Simulation summary

Calculations on monoclinic Sn2GeSiO8 [P2] with r2SCAN+rVV10 yield an atomic volume of 10.0 A^3/atom.
Calculations on A15 Ti3Hg [Pm-3n] with LAK (remark: doubtful: the average over energy may be far from the value at the Fermi level itself, and can even change the other way) yield a near-Fermi-level density of states (DOS, window half-width ≈ 0.2 eV) of 0.765 states/eV per atom.